Simulation summary

At the DFT-HSE06 level, a nearest-neighbor V_O–V_Si pair in low quartz (SiO2) (net spin 1 μB at charge +1 and 0 μB at charge 0) (remark: one charge is never the lowest (negative U); such values missed their lab check) shows an effective mode energy in charge state +1, one-dimensional +1/0 configuration coordinate of 33 meV, a Franck–Condon energy EFC in final charge state 0, from the ground-state geometry of initial charge state +1 of 2.11 eV, an electron–phonon coupling strength (Huang–Rhys factor) in charge state 0, from the geometry of charge state +1 of 48, an effective mode energy in charge state 0, one-dimensional +1/0 configuration coordinate of 39 meV and a free-to-bound emission linewidth at 0 K (electron capture in charge state +1) of 0.76 eV.
At the DFT-r2SCAN level, Zn on Si's site in Si2N2O (Cmc21) (net spin 2 μB at charge 0 and 1 μB at charge -1, in a metastable form at charge -1) (remark: such values missed their lab check) shows an effective mode energy in charge state 0, one-dimensional 0/-1 configuration coordinate of 41 meV, a Franck–Condon energy EFC in final charge state -1, from the ground-state geometry of initial charge state 0 of 0.62 eV, an electron–phonon coupling strength (Huang–Rhys factor) in charge state -1, from the geometry of charge state 0 of 9.7, an effective mode energy in charge state -1, one-dimensional 0/-1 configuration coordinate of 48 meV and a free-to-bound emission linewidth at 0 K (electron capture in charge state 0) of 0.50 eV.
According to DFT-r2SCAN, a Br_O center in monoclinic HfO2 (on the O site with 3 Hf neighbours at a mean 2.08 Å, net spin 0 μB at charge +5 and 1 μB at charge +4) (remark: it has rearranged away from the named sites; one charge is never the lowest (negative U); an unsure charge correction; one charge would lose its carrier to a band; such values missed their lab check) has an effective mode energy in charge state +5, one-dimensional +5/+4 configuration coordinate of 45 meV, a Franck–Condon energy EFC in final charge state +4, from the ground-state geometry of initial charge state +5 of 1.96 eV, an electron–phonon coupling strength (Huang–Rhys factor) in charge state +4, from the geometry of charge state +5 of 71, an effective mode energy in charge state +4, one-dimensional +5/+4 configuration coordinate of 25 meV and a free-to-bound emission linewidth at 0 K (electron capture in charge state +5) of 0.69 eV.
According to DFT-HSE06, Li on Zn's site next to a vacancy of In in InGaZnO4 (P2/m) (with its cations ordered, on the In site with 6 O neighbours at a mean 2.19 Å, net spin 2 μB at charge 0 and 1 μB at charge -1) (remark: the same atoms are lower as another defect; such values missed their lab check) has an effective mode energy in charge state 0, one-dimensional 0/-1 configuration coordinate of 27 meV, a Franck–Condon energy EFC in final charge state -1, from the ground-state geometry of initial charge state 0 of 1.22 eV, an electron–phonon coupling strength (Huang–Rhys factor) in charge state -1, from the geometry of charge state 0 of 34, an effective mode energy in charge state -1, one-dimensional 0/-1 configuration coordinate of 32 meV and a free-to-bound emission linewidth at 0 K (electron capture in charge state 0) of 0.50 eV.